First-principles data

| compound | space group | system | method | remark | ²⁹Si a_iso [MHz] | A_dip(²⁹Si) (A∥ = A_iso + 2A_dip) [MHz] |
|---|---|---|---|---|---|---|
| diamond cubic elemental silicon | Fd-3m, no. 227 | Ge–Zn complex (Ge_Si–Zn_Si), charge +1, spin 3/2, about C3v symmetry, nucleus: Si with 4 Si at 2.36 Å, 5.95 Å from the atom with the most spin, mean of 6 alike | HSE06 | the ground state is unsure; probably depends on the cell's size; sensitive to the k-mesh; the isotropic part lacks core polarization | -2.54 | -1.62 |
| 4H-carborundum | P6_3mc, no. 186 | Si-site W (W_Si), 4H polytype, charge +1, spin 1/2, on the quasi-cubic site of Si, about Cs symmetry, nucleus: Si with 4 C at 1.87 to 1.90 Å, 3.14 Å from the atom with the most spin, mean of 2 alike | r2SCAN on HSE06 geometries | the isotropic part lacks core polarization | -18.9 | -1.35 |
| β-Si3N4 | P63/m | Ti on Si's site, charge -1, spin 1/2, about Cs symmetry, nucleus: Si with 4 N at 1.68 to 1.76 Å, 3.0 Å from the atom with the most spin, mean of 2 alike | DD-PBE0 on HSE06 geometries | the isotropic part lacks core polarization | -16.3 | 0.52 |
| low quartz (silicon(IV) oxide) | - | C–N complex (C_O–N_O), charge 0, spin 1/2, about C1 symmetry, nucleus: Si with 3 O at 1.61 to 1.63 Å and 1 N at 1.76 Å, 2.94 Å from the atom with the most spin | DD-PBE0 on HSE06 geometries | the isotropic part lacks core polarization | -7.31 | -2.24 |